HSE06 hybrid DFT run on ScNi6P4 (P-6m2), neutral Sc-on-Ni antisite (4-fold site), 33-atom cell, from the pure elements (remark: doubtful: it includes the strain energy of another functional's geometry) finished: formation enthalpy = 0.80 eV
DFT (PBEsol) run on Nb2Hf4C3N3 (No. 10), neutral C_i, supercell size: 24 atoms, reference: pure elements finished: formation enthalpy = 5.28 eV
r²SCAN+D4 run on Zn4SSeTe2 (Pmm2), neutral Se-on-S antisite, 32-atom cell, from the pure elements finished: formation enthalpy = 0.24 eV
HSE06 hybrid DFT run on Al6CuCo5 (No. 65), neutral Va_Co (site 2 of 3), supercell size: 36 atoms, reference: pure elements (remark: doubtful: it includes the strain energy of another functional's geometry) finished: formation enthalpy = 1.40 eV
DFT (PBEsol) run on NiCr4InSe8 (No. 216), neutral In_i, supercell size: 28 atoms, reference: pure elements (remark: doubtful) finished: formation enthalpy = 1.20 eV
HSE06 hybrid DFT run on AgCuHgSnTe4 (I-4), neutral Hg-on-Cu antisite, 32-atom cell, from the pure elements (remark: doubtful: it includes the strain energy of another functional's geometry) finished: formation enthalpy = 0.62 eV
DFT (PBEsol) run on ScY4P5 (No. 87), neutral Li_i, supercell size: 30 atoms, reference: pure elements finished: formation enthalpy = 0.39 eV
vdW-DF-cx run on In7Rh4Y3 (No. 2), neutral In_i, supercell size: 28 atoms, reference: pure elements (remark: doubtful: it includes the strain energy of another functional's geometry) finished: formation enthalpy = 0.83 eV